Calculated properties

Q: What does detailed balance with unit sticking on rev-vdW-DF2 give for adsorbed MoO2Cl on silicon-terminated MoSi2(10-11) (hexagonal polymorph) (remark: this method missed its lab check on binding energies)?
A: The log10(kd/s⁻¹) for desorption at 200 °C is -30.9, the log10(kd/s⁻¹) for desorption at 300 °C is -22.2 and the log10(kd/s⁻¹) for desorption at 400 °C is -16.1.

Task: estimate the detailed balance with unit sticking on rev-vdW-DF2 result for CH3C(CH2)CH3(ads) on β-Mo2N(001) (Mo/N-term.) (remark: this method missed its lab check on binding energies).
Answer: log10(kd/s⁻¹) for desorption at 200 °C 2.5, log10(kd/s⁻¹) for desorption at 300 °C 5.1 and log10(kd/s⁻¹) for desorption at 400 °C 6.9

Q: What does detailed balance with unit sticking on rev-vdW-DF2 give for H2 adsorbed on the (110) facet of Al3Ta with Al as the terminating layer (remark: this method missed its lab check on binding energies)?
A: The log10(kd/s⁻¹) for desorption at 200 °C is 11.6, the log10(kd/s⁻¹) for desorption at 300 °C is 11.5 and the log10(kd/s⁻¹) for desorption at 400 °C is 11.5.

Q: What does detailed balance with unit sticking on rev-vdW-DF2 give for MoF3 adsorbed on Mo(321) (remark: this method missed its lab check on binding energies; some starts fell apart, so it may be short-lived)?
A: The log10(kd/s⁻¹) for desorption at 200 °C is -36.3, the log10(kd/s⁻¹) for desorption at 300 °C is -26.9 and the log10(kd/s⁻¹) for desorption at 400 °C is -20.3.

Task: estimate the detailed balance with unit sticking on r2SCAN+rVV10//rev-vdW-DF2 result for Al(CH2CHCH2)(C2H5)2 adsorbed on Al/Ni-terminated NiAl(110) (remark: the same calculation in rev-vdW-DF2 missed its lab check on binding energies).
Answer: log10(kd/s⁻¹) for desorption at 200 °C 0.5, log10(kd/s⁻¹) for desorption at 300 °C 3.7 and log10(kd/s⁻¹) for desorption at 400 °C 5.8

Q: What does detailed balance with unit sticking on rev-vdW-DF2 give for Co/Si-terminated CoSi(100) with adsorbed CH3I (remark: this method missed its lab check on binding energies)?
A: The log10(kd/s⁻¹) for desorption at 200 °C is 4.9, the log10(kd/s⁻¹) for desorption at 300 °C is 6.7 and the log10(kd/s⁻¹) for desorption at 400 °C is 7.9.

Q: What does detailed balance with unit sticking on optB88-vdW//rev-vdW-DF2 give for CH3CH2CH3 adsorbed on Ni-terminated δ-Ni2Si(100) (axes b < a < c) (remark: the same calculation in rev-vdW-DF2 missed its lab check on binding energies)?
A: The log10(kd/s⁻¹) for desorption at 200 °C is 10.0, the log10(kd/s⁻¹) for desorption at 300 °C is 11.0 and the log10(kd/s⁻¹) for desorption at 400 °C is 11.7.

Q: What does detailed balance with unit sticking on optB88-vdW//rev-vdW-DF2 give for Al(CH3)I2/γ-TiAl(110) (Al-terminated) (remark: the same calculation in rev-vdW-DF2 missed its lab check on binding energies; some starts fell apart, so it may be short-lived)?
A: The log10(kd/s⁻¹) for desorption at 200 °C is -2.0, the log10(kd/s⁻¹) for desorption at 300 °C is 1.3 and the log10(kd/s⁻¹) for desorption at 400 °C is 3.7.

Q: What does detailed balance with unit sticking on rev-vdW-DF2 give for RuO2 on the Ru/Si-terminated CsCl-type RuSi(110) surface (remark: this method missed its lab check on binding energies; the surface itself rearranges)?
A: The log10(kd/s⁻¹) for desorption at 200 °C is -33.7, the log10(kd/s⁻¹) for desorption at 300 °C is -24.7 and the log10(kd/s⁻¹) for desorption at 400 °C is -18.4.

Q: What does detailed balance with unit sticking on optB88-vdW//rev-vdW-DF2 give for HF adsorbed on the (10-12) facet of TaSi2 with Si as the terminating layer (remark: the same calculation in rev-vdW-DF2 missed its lab check on binding energies)?
A: The log10(kd/s⁻¹) for desorption at 200 °C is 11.4, the log10(kd/s⁻¹) for desorption at 300 °C is 11.8 and the log10(kd/s⁻¹) for desorption at 400 °C is 12.0.

Task: estimate the detailed balance with unit sticking on r2SCAN+rVV10//rev-vdW-DF2 result for Ir(hfac)(CO)2 adsorbed on Ir(211) (hfac: hexafluoroacetylacetonate) (remark: the same calculation in rev-vdW-DF2 missed its lab check on binding energies; some starts fell apart, so it may be short-lived).
Answer: log10(kd/s⁻¹) for desorption at 200 °C -35.1, log10(kd/s⁻¹) for desorption at 300 °C -25.8 and log10(kd/s⁻¹) for desorption at 400 °C -19.3

Task: estimate the detailed balance with unit sticking on r2SCAN+rVV10//rev-vdW-DF2 result for Cl_ad on the Co/Si-terminated (110) facet of CoSi2 (remark: the same calculation in rev-vdW-DF2 missed its lab check on binding energies).
Answer: log10(kd/s⁻¹) for desorption at 200 °C -22.6, log10(kd/s⁻¹) for desorption at 300 °C -16.2 and log10(kd/s⁻¹) for desorption at 400 °C -11.7